Simulation summary

- (101)-oriented alpha-cristobalite SiO$_{2}$ with 4.9 Q3 Si-OH surface sites per nm², band of the Mo-O stretch of O bonded to Mo (mixed with the Si-O stretch of O bonded to Mo and Si; the lower in wavenumber of 2 such; one mode per cell) at the reacting site after the step O-MoOCl3* + H → O-MoOCl2* + HCl (earlier: MoOCl4 binds at O-H and loses Cl as HCl), A$_{cell}$ = 1.6 nm²: r2SCAN+rVV10 (remark: the product may have lower forms) bond length averaged over the stretching bonds 1.658 Å, longitudinal Cartesian force constant between the bonded atoms 53.3 eV/Å², share of the assigned vibration in the band 40 %
- amorphous phase of In-Ga-Zn-O with 1:4:1 cation stoichiometry, O atom (neighbours Ga at 1.81 Å (which has 5 O), Ga at 1.89 Å (5 O), Ga at 1.95 Å (5 O)), defect-free, melt-quenched sample 8, broadened by 1 eV, energy scale aligned to the experimental peak of ZnO: r2SCAN with a full core hole (remark: such values missed their lab check; a learned potential made the glass) O K-edge onset energy (σ = 0.25 Mb) 532.69 eV, normalized first moment of the O K-edge XAS spectrum over 528–548 eV 539.34 eV, photon energy of the 1st of 4 absorption maxima at the oxygen K edge 534.1 eV, energy of the 2nd of 4 peaks in the O K-edge XANES 538.4 eV, energy position of peak 3 of 4 in the O K-edge absorption spectrum 540.8 eV, E$_{peak}$ (O K-edge XAS, peak 4 of 4) 545.6 eV
- amorphous phase of In-Ga-Zn-O with 4:1:1 cation stoichiometry, O atom (bonded to 1 In, 1 Ga and 2 Zn; 3.09 Å from the defect) at an O vacancy (charge 0; the missing O was bonded to 2 In, 1 Ga and 1 Zn; nearest metals Zn at 1.7 Å, Ga at 1.7 Å, In at 2.4 Å, In at 2.4 Å and Ga at 3.3 Å): r2SCAN meta-GGA (remark: not checked against measurements; a learned potential made the glass; with the core hole its sign may differ) O 1s binding energy shift in the initial-state approximation, relative to the O mean in the pristine film 0.07 eV, initial-state contribution to the O 1s binding energy shift, referenced to the same atom with no defect present -0.07 eV
- reaction Hf(CH3O)(MeCp)2N* → Hf(MeCp)2N* + CH3O* on Hf/N-terminated HfN(100): rev-vdW-DF2 (remark: this method puts whole depositions too far uphill; an adsorbate's ring lies on the surface, and has nearly left its metal) reaction energy E$_{rxn}$, non-interacting separate adsorbates 0.13 eV